Within harmonic transition-state theory on rev-vdW-DF2, the surface reaction BHOC(CH3)(CHC(CH3)(O))_ads → acac_ads + BH_ads on Ru(0001) (acac: acetylacetonate) (remark: this method missed its lab check on barriers) is found to have a log10 of the forward rate coefficient in s⁻¹ at 200 °C of 0.1, a log10 of the forward rate coefficient in s⁻¹ at 300 °C of 2.3, a log10 of the forward rate coefficient in s⁻¹ at 400 °C of 3.9 and a log10 of the reverse rate coefficient in s⁻¹ per surface site at 300 °C, for unit coverages of the reacting species of 7.3.